First-principles data

When interstitial H in amorphous In-W oxide (In:W = 5:1) (charge +1, as a hydroxyl whose O is bonded to In at 2.17 Å, In at 2.27 Å, with the next O 2.29 Å from H) is calculated with DFT-r2SCAN (remark: a learned potential made the glass; this method's wavenumbers just missed their lab check), the O-H stretching frequency in the harmonic approximation is 3632 cm-1, the bond length d(O-H) is 0.973 Å and the Bader charge of H is 0.59 e.